DFT results

* hydroxylated α-Al2O3(0001) (15.3 bridging OH nm⁻²), reaction O-H* + Al2Cl6 → O-Al2Cl5* + HCl (first ligand exchange), 1.37 nm² cell: r2SCAN+rVV10 (remark: so low a frequency is only rough) TS imaginary frequency (lower bound) 105 cm^-1
* otherwise Cl-passivated Si(001)-(2 × 1) surface, reaction Si3H8(g) → Si3H7* + H* (dissociative adsorption) at the two atoms of one dimer (bare Si and bare Si), 2.36 nm² cell: r2SCAN+rVV10 (remark: so low a frequency is only rough) TS imaginary frequency (lower bound) 129 cm^-1